Crystal & Space group & Method & Result \\
\hline
Ta₇(P₂O₇)₈ & P1̄, no. 2 & DFT (r2SCAN) & calculated band gap with spin-orbit coupling 0.00 eV \\
HgBrCl & P2₁/m, no. 11 & r2SCAN+rVV10 & nearest neighbours (Hg–Cl) 2.38 Å; nearest neighbours (Hg–Br) 2.49 Å \\
La₂ZnAl₃ & P6₃/mmc, no. 194 & DFT (r2SCAN) & volume 22.0 Å³ per atom \\
LaRhGa₂ & Cmmm, no. 65 & DFT (r2SCAN) & shear modulus 34.5 GPa; Young's modulus 92.6 GPa; Poisson ratio 0.34; density 7.60 g/cm³; hydrostatic bulk modulus 95.2 GPa; universal anisotropy index 1.1 \\
RbIF₂ & R3̄m, no. 166 & DFT (r2SCAN) & volume 28.8 Å³ per atom \\
AcRh2Si & Cmcm & DFT (r2SCAN) & formation energy -1.00 eV per atom \\
LiAgPd₂F₆ & R3, no. 146 & r2SCAN shifted to the HSE06 gap & refractive index at 589 nm (across c) 1.90; refractive index at 589 nm (along c) 1.94 \\
BiNb₃Te₃ & P6₃/m, no. 176 & r2SCAN+rVV10 & permittivity at 633 nm (ε1) 7.9; permittivity at 633 nm (ε2) 15 \\